We ran DFT-r2SCAN on W5Mo7 (C2/m, No. 12) and found that its density of states N(E) averaged over approximately EF ± 0.4 eV is 0.525 states/eV per atom.
When TiP4 (C2/c, No. 15) is calculated with AM05, the density of states N(E) averaged over approximately EF ± 0.4 eV is 0.525 states/eV per atom.
We ran DFT-PBEsol on Cr4GeSe8 (F-43m, No. 216) and found that its density of states N(E) averaged over approximately EF ± 0.4 eV is 0.343 states/eV per atom, its spin polarisation near the Fermi level is 59.99 % and its largest single-site spin moment (m_max) is 2.715 μ_B.
We ran HISS on Mo2ReS5Te (Cm, No. 8) and found that its density of states N(E) averaged over approximately EF ± 0.4 eV is 0.219 states/eV per atom.
We ran DFT-HSE06 on a neutral Ti vacancy in TiTaIr2 (P4/mmm) (32-atom cell) and found that its density of states N(E) averaged over approximately EF ± 0.4 eV is 0.386 states/eV per atom.
We ran DFT-r2SCAN on a substitutional Ta impurity at the Y site (12-fold site) in Y4RuIr (C2/c, No. 15) (1 in 16) and found that its density of states N(E) averaged over approximately EF ± 0.4 eV is 0.785 states/eV per atom.
When a substitutional O impurity at the N site in La9In3N2 (P-3m1, No. 164) (1 in 4) is calculated with HSE12s, the density of states N(E) averaged over approximately EF ± 0.4 eV is 0.654 states/eV per atom.
When Ti5Pt3 (Cmmm, No. 65) is calculated with DFT (LDA), the density of states N(E) averaged over approximately EF ± 0.4 eV is 1.327 states/eV per atom.
We ran DFT-PBEsol on P substituting for Se (4-fold site) in CuSe (Cmcm) (1 in 18) and found that its density of states N(E) averaged over approximately EF ± 0.4 eV is 0.427 states/eV per atom.
When a substitutional S impurity at the O site (next to 4 Eu) in Eu2Sn2O7 (Fd-3m, No. 227) (1 in 28) is calculated with DFT-PBEsol, the density of states N(E) averaged over approximately EF ± 0.4 eV is 0.785 states/eV per atom, the spin polarisation near the Fermi level is 99.83 %, the total magnetic moment per cell is 48 μ_B and the largest single-site spin moment (m_max) is 6.079 μ_B.
When Ba2Pd4As3Bi (C222, No. 21) is calculated with DFT-r2SCAN, the density of states N(E) averaged over approximately EF ± 0.4 eV is 0.534 states/eV per atom.
We ran DFT-HSE06 on VTi3C3N (R3m, No. 160) and found that its density of states N(E) averaged over approximately EF ± 0.4 eV is 0.249 states/eV per atom.
We ran AM05 on a substitutional La impurity at the Ba site (next to 5 Ba and 4 Ga) in Ba4AuGa (P4/mmm, No. 123) (1 in 16) and found that its density of states N(E) averaged over approximately EF ± 0.4 eV is 0.990 states/eV per atom.
When Sc substituting for Ta in TaMn2Ga (P4/mmm) (1 in 8) is calculated with GAM, the density of states N(E) averaged over approximately EF ± 0.4 eV is 0.824 states/eV per atom, the spin polarisation near the Fermi level is 1.68 %, the total magnetic moment per cell is 31.39 μ_B and the largest single-site spin moment (m_max) is 2.441 μ_B.
When La2CuO4 (Cmce) is calculated with DFT-HSE06, the density of states N(E) averaged over approximately EF ± 0.4 eV is 0.107 states/eV per atom.
We ran DFT (LDA) on Mo substituting for Ta in Ta2RhC (R-3m) (1 in 14) and found that its density of states N(E) averaged over approximately EF ± 0.4 eV is 0.572 states/eV per atom.